Calculated properties

Task: estimate the r²SCAN result for Rh5GaB2 in Immm.
Answer: magnetic moment 0.0 μB/atom

Task: estimate the r²SCAN+rVV10 result for Fr2Cl13 in P-1.
Answer: magnetic moment 0.0 μB/atom

Q: What does r²SCAN give for tetragonal Ta₂CrRu₅B₂ in P4/mbm?
A: The magnetic moment is 0.2 μB/atom.

Task: estimate the r²SCAN result for tetragonal Fe₃Rh₁₂Al in P4/mmm.
Answer: magnetic moment 0.3 μB/atom

Q: What does r²SCAN give for monoclinic ordered Ba₁.₅Ca₃.₅Ga₂ in C2/m?
A: The magnetic moment is 0.0 μB/atom.

Task: estimate the r²SCAN result for tetragonal RbBaCu₂F₈ in I4̄.
Answer: magnetic moment 0.1 μB/atom

Q: What does r²SCAN give for trigonal K₃NaCu₂F₉ in P3̄m1?
A: The magnetic moment is 0.0 μB/atom.

Task: estimate the r²SCAN+rVV10 result for rhombohedral K₃Ce₃GeS₈ in R3̄m.
Answer: magnetic moment 0.1 μB/atom

Q: What does r²SCAN+rVV10 give for C10H10Br4Cl2CuN2 in C2/c?
A: The magnetic moment is 0.0 μB/atom.

Task: estimate the r²SCAN+U result for trigonal Ba₂Zn₂Ga₂Cr₇Sn₂O₂₂ in P3̄m1.
Answer: magnetic moment 0.4 μB/atom

Task: estimate the r²SCAN result for CrB-type YCo in Cmcm.
Answer: magnetic moment 0.0 μB/atom
Experiment gives YCo (amorphous) a saturation moment per atom of 0.3 μB (film, 4.2 K).

Task: estimate the r²SCAN+rVV10 result for monoclinic C₁₀H₈Cl₂CuN₂ in C2/c.
Answer: magnetic moment 0.0 μB/atom

Task: estimate the r²SCAN result for tetragonal Rb₂NaEuF₆ in I4/m.
Answer: magnetic moment 0.6 μB/atom

Q: What does r²SCAN+rVV10 give for tetragonal Ba₇PdBi₂O₂ in I4/mmm?
A: The magnetic moment is 0.1 μB/atom.

Q: What does r²SCAN+rVV10 give for C16H14CuN8 in P21/c?
A: The magnetic moment is 0.0 μB/atom.

Task: estimate the r²SCAN result for ZrVW in Imma.
Answer: magnetic moment 0.0 μB/atom

Q: What does r²SCAN give for orthorhombic PuTc₄As₂ in Cmmm?
A: The magnetic moment is 0.0 μB/atom.

Task: estimate the r²SCAN+U result for orthorhombic Cr₂UTcO₈ in Cmmm.
Answer: magnetic moment 0.0 μB/atom

Task: estimate the r²SCAN result for orthorhombic VPd₅ in Cmmm.
Answer: magnetic moment 0.0 μB/atom

Task: estimate the r²SCAN result for triclinic Li₂AgZnF₆ in P1.
Answer: magnetic moment 0.0 μB/atom

Task: estimate the r²SCAN result for MgCo in Fd-3m.
Answer: magnetic moment 0.8 μB/atom

Task: estimate the r²SCAN+U result for cubic Cs₂LiNpBr₆ in Fm3̄m.
Answer: magnetic moment 0.4 μB/atom

Q: What does r²SCAN+U+rVV10 give for monoclinic CsCu₂TcBr₈ in C2/m?
A: The magnetic moment is 0.0 μB/atom.

Q: What does r²SCAN give for Sr3Fe3N5 in P-1?
A: The magnetic moment is 0.0 μB/atom.

Q: What does r²SCAN give for rhombohedral La₆NbO₁₂ in R3̄?
A: The magnetic moment is 0.1 μB/atom.

Q: What does r²SCAN give for orthorhombic CeCo₂Al₈ in Pbam?
A: The magnetic moment is 0.0 μB/atom.

Q: What does r²SCAN give for orthorhombic Ni₂Zn in Pnma?
A: The magnetic moment is 0.1 μB/atom.

Q: What does r²SCAN give for tetragonal Ni₁₂ZnGe₃ in P4/mmm?
A: The magnetic moment is 0.2 μB/atom.

Q: What does r²SCAN give for trigonal Rb₃Cu₂MgCl₉ in P3̄m1?
A: The magnetic moment is 0.0 μB/atom.

Q: What does r²SCAN+rVV10 give for rhombohedral Cs₃U₃SnSe₈ in R3̄m?
A: The magnetic moment is 0.5 μB/atom.

Task: estimate the r²SCAN result for monoclinic V₃NiP₄ in Pm.
Answer: magnetic moment 0.1 μB/atom

Task: estimate the r²SCAN result for Ti5As3 in P63/mcm.
Answer: magnetic moment 0.2 μB/atom